| Crystal | Space group | System | Method | Remark | ¹⁷O principal hyperfine coupling constant (smallest in magnitude) [MHz] | ¹⁷O A-tensor eigenvalue of intermediate magnitude [MHz] | ¹⁷O A-tensor eigenvalue of largest magnitude [MHz] | Core-polarization contribution to the ¹⁷O isotropic hyperfine coupling constant [MHz] |
|---|---|---|---|---|---|---|---|---|
| sapphire (aluminum oxide) | - | point defect Ir(Al), charge -3, spin 1/2, about C1 symmetry, nucleus: O with 3 Al at 1.80 to 1.87 Å and 1 Ir at 2.25 Å, 2.25 Å from the atom with the most spin | DFT-HSE06 | this charge is never the stable one | -65.2 | -65.3 | -111 | 11.2 |
| monoclinic ZrO2 | P21/c | La on Zr's site next to Sc on Zr's site, charge -1, spin 1/2, about C1 symmetry, nucleus: O with 1 O at 2.12 Å, 3 Zr at 2.18 to 2.21 Å and 1 Sc at 2.66 Å, 2.12 Å from the atom with the most spin | DFT-HSE06 | this charge is never the stable one | -0.37 | -1.03 | -230 | 65.9 |